r²SCAN gives a Σ3 (110) twist boundary in molybdenum with interstitial carbon at position 2 an average segregation energy per defect of -1.24 eV, a γGB of -0.238 J/m2, an excess free volume of 0.265 Å and a specific grain boundary resistance of 0.8685 fΩ m².
r²SCAN predicts that the Ru grain boundary on (21-30) with interstitial hole 1 occupied by C has an average segregation energy per defect of -1.49 eV, a γGB of 1.09 J/m2 and an excess free volume of 0.350 Å.
PET-MAD (a learned potential) predicts that the Ru grain boundary on (21-30) with its tightly packed Ru atom replaced by S has an average segregation energy per defect of -1.65 eV and an excess free volume of 0.548 Å.
r2SCAN (relaxing) gives a Σ11(113) Cu grain boundary with S segregated to interstitial site 3 an average segregation energy per defect of -0.24 eV, a γGB of -0.00213 J/m2, an excess free volume of 1.66 Å and a specific grain boundary resistance of 1.130 fΩ m².
PET-MAD (a learned potential) predicts that a Σ9(221) grain boundary in W with B in hole 1 and B in hole 3 has an average segregation energy per defect of -2.92 eV, a γGB of -0.382 J/m2 and an excess free volume of 0.667 Å.
PET-MAD (a learned potential) predicts that a Σ5(210) grain boundary in Ir with P in hole 1, in a 2-fold cell has an average segregation energy per defect of -1.60 eV, a γGB of 0.608 J/m2 and an excess free volume of 0.605 Å.
PET-MAD (a learned potential) gives the Cu Σ19(331) GB with a compressed-site vacancy in a 2-fold supercell an average segregation energy per defect of -0.809 eV, a γGB of 1.13 J/m2 and an excess free volume of 0.328 Å.
PET-MAD (a learned potential, grain ang: 18, relaxed ang: 13) gives a Σ11(113) grain boundary in Cu with C at interstitial site 1 (4-fold supercell) an average segregation energy per defect of -0.713 eV, a γGB of 0.0768 J/m2 and an excess free volume of 0.206 Å.
PET-MAD (a learned potential) predicts that a (11-22) grain boundary in Ru with O in hole 2 and C in hole 3 has an average segregation energy per defect of -0.901 eV, a γGB of -0.683 J/m2 and an excess free volume of 0.535 Å.
PET-MAD (a learned potential, grain ang: 16, relaxed ang: 12) predicts that Mo Σ9(114) GB + S_i (site 1, 2× cell) has an average segregation energy per defect of -2.39 eV and an excess free volume of 0.472 Å.
r²SCAN predicts that a Σ11(113) grain boundary in Cu with O in hole 1 has an average segregation energy per defect of -0.632 eV, a γGB of -0.6 J/m2 and an excess free volume of 0.600 Å.
r2SCAN (relaxing) predicts that the Cu Σ5(210) grain boundary co-doped with one C atom in void 1 and one S atom in place of Cu at the roomy site has an average segregation energy per defect of -0.553 eV, a γGB of -0.236 J/m2, an excess free volume of 1.91 Å and a specific grain boundary resistance of 0.8373 fΩ m².
PET-MAD (a learned potential) gives a Σ3(111) grain boundary in Mo with its roomy atom taken out an average segregation energy per defect of -2.64 eV and an excess free volume of 0.201 Å.
PET-MAD (a learned potential) gives the Σ5(210) grain boundary of Rh doped interstitially with C at site 1 an average segregation energy per defect of -0.319 eV, a γGB of 1.05 J/m2 and an excess free volume of 0.542 Å.
r²SCAN predicts that the Ru (10-11) GB with interstitial O (site 1, 2× supercell) has an average segregation energy per defect of -0.848 eV, a γGB of 0.0559 J/m2, an excess free volume of 0.315 Å and a specific grain boundary resistance of 0.577 fΩ m².
r2SCAN (on a learned potential's structure, cutoff ev: 650, mesh ang: 48) gives a Σ3(112) grain boundary in Mo with O for its roomy atom, in a 2-fold cell an average segregation energy per defect of -0.165 eV.
PET-MAD (a learned potential) gives a (10-13) grain boundary in Ru with its tight atom taken out, in a 2-fold cell an average segregation energy per defect of -0.114 eV, a γGB of 1.39 J/m2 and an excess free volume of 0.335 Å.
PET-MAD (a learned potential) gives a Σ3(112) grain boundary in W with P in hole 1 and S for its roomy atom and Cl for its tight atom, in a 3-fold cell an average segregation energy per defect of -1.28 eV and an excess free volume of 1.18 Å.
PET-MAD (a learned potential) predicts that the Mo Σ3(112) GB with interstitial O (site 1) and substitutional S (large-volume site) in a 3× supercell has an average segregation energy per defect of -1.36 eV, a γGB of -0.606 J/m2 and an excess free volume of 0.599 Å.
PET-MAD (a learned potential) gives a Σ3(111) grain boundary in W with F for its roomy atom an average segregation energy per defect of -2.99 eV, a γGB of -0.384 J/m2 and an excess free volume of 0.640 Å.
PET-MAD (a learned potential, grain ang: 18, relaxed ang: 13) gives a Σ11(113) Rh grain boundary with Si segregated to interstitial site 1 an average segregation energy per defect of -0.52 eV, a γGB of -0.269 J/m2 and an excess free volume of 1.00 Å.
PET-MAD (a learned potential) gives a Σ7 twist (0001) grain boundary in Ru with O in hole 1 and S for its tight atom an average segregation energy per defect of -0.925 eV, a γGB of 0.424 J/m2 and an excess free volume of 0.516 Å.
PET-MAD (a learned potential) predicts that a Σ3(111) grain boundary in Ir with B at interstitial site 1 has an average segregation energy per defect of -0.679 eV, a γGB of -1.63 J/m2 and an excess free volume of 1.04 Å.
r²SCAN predicts that a Σ11(113) grain boundary in Ir with Si in hole 1 and H for its tight atom has an average segregation energy per defect of -0.605 eV, a γGB of -0.979 J/m2, an excess free volume of 1.22 Å and a specific grain boundary resistance of 0.7909 fΩ m².